The (001) facet of orthorhombic AlY (space group Cmcm, #63) (11.0 Å thick film) was studied in HSE12+SOC, where its calculated E_g equals 0.00 eV.
Within HSE, the (10-10) facet of hexagonal InAg2Ca (space group P6_3/mmc, #194) (12.3 Å thick film) is found to have a calculated E_g of 0.00 eV.